Relaxed structures from a DFT study of a free-standing 1.13 nm thick (112) film of NbAs (I41md); 10 atomic layers, unlike faces with the top one Nb-terminated, with 3.2 N atoms/nm² adsorbed in an ordered layer on the top face

They can include metastable forms, forms that only their symmetry keeps from distorting, and reference structures, such as a clean host or a free molecule. Many lattices were held, and may come from another functional.

A film (10 As, 1 N and 10 Nb atoms), relaxed in PBEsol:
21
Lattice="4.9062 0 0 0 6.3826 0 0 0 24.4" pbc="T T F"
As 3.721 0.346 7.451
As 2.392 3.55 7.458
Nb 4.856 2.628 8.007
Nb 1.244 5.821 7.995
As 1.22 1.283 9.76
As 0.009 4.474 9.774
Nb 3.669 0.379 10.108
Nb 2.457 3.575 10.12
As 3.703 2.221 12.008
As 2.457 5.415 12.053
Nb 1.243 1.311 12.347
Nb 4.902 4.529 12.372
As 1.321 3.17 14.108
As 4.87 0.003 14.187
Nb 3.752 2.316 14.669
Nb 2.477 5.486 14.804
Nb 1.294 3.106 16.566
N 1.336 5.048 16.647
Nb 0.122 0.135 16.68
As 3.754 4.03 16.762
As 2.668 1.062 16.907

A film (10 As, 1 N and 10 Nb atoms), relaxed in PBEsol:
21
Lattice="4.9062 0 0 0 6.3826 0 0 0 24.4" pbc="T T F"
As 3.793 0.335 7.492
As 2.461 3.528 7.489
Nb 0.027 2.612 8.038
Nb 1.319 5.806 8.038
As 1.277 1.264 9.812
As 0.073 4.455 9.813
Nb 3.733 0.358 10.148
Nb 2.523 3.549 10.144
As 3.741 2.2 12.068
As 2.506 5.389 12.059
Nb 1.289 1.302 12.412
Nb 0.059 4.489 12.405
As 1.294 3.14 14.242
As 0.016 6.336 14.206
Nb 3.717 2.253 14.738
Nb 2.498 5.47 14.72
Nb 0.207 6.377 16.721
As 2.706 0.823 16.759
Nb 1.236 3.113 16.774
As 3.702 4.12 16.776
N 0.982 1.48 17.812

A film (10 As, 1 N and 10 Nb atoms), relaxed in PBEsol:
21
Lattice="4.9062 0 0 0 6.3826 0 0 0 24.4" pbc="T T F"
As 3.754 0.378 7.469
As 2.413 3.565 7.463
Nb 4.891 2.658 8.01
Nb 1.287 5.849 8.013
As 1.226 1.309 9.785
As 0.021 4.501 9.778
Nb 3.686 0.407 10.127
Nb 2.472 3.598 10.119
As 3.688 2.251 12.047
As 2.452 5.436 12.039
Nb 1.24 1.355 12.377
Nb 0.003 4.539 12.374
As 1.214 3.175 14.2
As 4.862 6.381 14.191
Nb 3.651 2.291 14.728
Nb 2.429 5.493 14.7
Nb 0.036 0.152 16.649
As 2.467 0.934 16.71
As 3.78 4.239 16.729
Nb 1.312 3.342 16.76
N 2.498 3.887 18.082

A film (10 As, 1 N and 10 Nb atoms), relaxed in PBEsol:
21
Lattice="4.9062 0 0 0 6.3826 0 0 0 24.4" pbc="T T F"
As 3.746 0.258 7.484
As 2.391 3.453 7.482
Nb 4.864 2.548 8.045
Nb 1.268 5.735 8.033
As 1.226 1.197 9.807
As 0.026 4.388 9.819
Nb 3.688 0.299 10.141
Nb 2.473 3.483 10.138
As 3.701 2.139 12.044
As 2.461 5.328 12.029
Nb 1.243 1.247 12.414
Nb 0.022 4.431 12.43
As 1.265 3.066 14.285
As 0.005 6.274 14.26
Nb 2.473 5.359 14.646
Nb 3.728 2.229 14.685
As 2.459 0.819 16.417
As 3.519 4.059 16.746
Nb 4.88 0.115 16.882
Nb 0.969 2.892 16.944
N 0.113 1.634 18.077

A film (10 As, 1 N and 10 Nb atoms), relaxed in r2SCAN:
21
Lattice="4.9062 0 0 0 6.3826 0 0 0 24.4" pbc="T T F"
As 3.774 0.271 7.412
As 2.366 3.464 7.411
Nb 4.857 2.562 7.998
Nb 1.278 5.747 7.986
As 1.221 1.212 9.778
As 0.03 4.403 9.788
Nb 3.684 0.308 10.104
Nb 2.476 3.493 10.101
As 3.69 2.145 12.038
As 2.469 5.337 12.021
Nb 1.233 1.248 12.411
Nb 0.028 4.432 12.426
As 1.253 3.064 14.305
As 0.015 6.268 14.282
Nb 3.718 2.219 14.712
Nb 2.483 5.344 14.657
As 2.463 0.797 16.444
As 3.511 4.05 16.803
Nb 4.878 0.117 16.95
Nb 0.958 2.862 17.008
N 0.132 1.611 18.174

A film (10 As, 1 N and 10 Nb atoms, net moment 1.1 μB), relaxed in r2SCAN:
21
Lattice="4.9062 0 0 0 6.3826 0 0 0 24.4" pbc="T T F"
As 3.795 0.246 7.393
As 2.349 3.438 7.389
Nb 4.831 2.555 7.995
Nb 1.309 5.742 7.989
As 1.225 1.228 9.789
As 0.027 4.418 9.798
Nb 3.686 0.323 10.101
Nb 2.476 3.508 10.098
As 3.687 2.151 12.042
As 2.475 5.343 12.025
Nb 1.23 1.251 12.41
Nb 0.034 4.433 12.424
As 1.251 3.063 14.309
As 0.017 6.267 14.288
Nb 3.715 2.217 14.713
Nb 2.485 5.341 14.655
As 2.46 0.795 16.447
As 3.506 4.05 16.806
Nb 4.872 0.113 16.952
Nb 0.953 2.863 17.009
N 0.138 1.609 18.175
